DFT results

[Meep, on PBEsol] intermetallic Mg2Ag6In [P42/mnm], gap: HSE06, wavelength: 365, period: 100, width: 30, height: 150: wire-grid extinction ratio at 365 nm = 18.3 dB, wire-grid transmittance at 365 nm = 66 %
[r2SCANh] LiSO3Cl [C2/m]: net moment = 0.00 μB/atom
[r2SCAN] FeAs4 (iron arsenide) [C2/m]: bulk modulus = 110 GPa
[strained cells' levels (r2SCAN, without spin-orbit coupling)] Zn2TeS [Cm]: electrons' deformation potential = 5.9 eV
[r2SCAN+rVV10] MgAl2SiN4 [Pmn21]: energy of formation = -1.55 eV/atom
[r2SCAN] Hf3C2N [P-3m1]: net moment = 0.00 μB/atom
[phonons at Γ and the response to a field (r2SCAN+rVV10)] Cu2SiSe3 [Cc], temperature: 600, bands: hse06, carriers: holes, doping: 19: static permittivity, as AMSET was given it = 12.1, polar phonon's effective energy = 34 meV
[r2SCAN] scheelite-type lithium samarium molybdate [I-4] (remark: 4f moments left out): net moment = 0.00 μB/atom
[HSE06] Na4ZnP2 (sodium zinc phosphide) [R-3m]: calculated band gap = 1.61 eV
[r2SCAN+U] Zn2V4O9 (zinc vanadium oxide) [P-1]: largest atomic moment = 1.42 μB, magnetisation = 0.46 T, lead of parallel spins over the best other order = 5 meV per magnetic atom
[r2SCAN] Sr3Ga2O6 [I4/mmm], (001) surface: surface energy = 0.75 J/m2
[r2SCAN] Mn2ScO5 (manganese scandium oxide) [Cmcm]: energy of formation = -2.58 eV/atom
[r2SCAN] intermetallic Ta5W11 [Pm]: mean ε2 of the transitions between bands from 800 to 2500 nm = 33.4, mean absorption of a small sphere in water from 700 to 1350 nm = 4.5 μm² per μm³, mean absorption of a small sphere in water from 400 to 700 nm = 11.8 μm² per μm³
[HSE06] Li2PbGeO4 [I-42m]: calculated least direct gap = 4.35 eV, calculated band gap with spin-orbit coupling = 3.33 eV
[HSE06] SiTeS [P21/c]: calculated least direct gap = 2.75 eV, calculated band gap with spin-orbit coupling = 2.64 eV
[r2SCAN] intermetallic ScAgAl2 [Pnma]: energy of formation = -0.38 eV/atom